| Compound | Case | Theory | Remark | Nuclear quadrupole coupling constant C_Q of ¹⁷O [MHz] |
|---|---|---|---|---|
| a-InGaZnO4 obtained at a quenching rate of 270 K ps⁻¹ | O atom (bonded to 1 In and 3 Ga; 2.93 Å from the defect) at interstitial H (charge -1; as H on metal; nearest metals Ga at 1.5 Å, Zn at 2.5 Å, In at 2.6 Å, Zn at 2.9 Å and In at 3.3 Å) | HSE06 on r2SCAN geometries | such values missed their lab check; a learned potential made the glass; usually not the lowest form at this charge | 2.30 |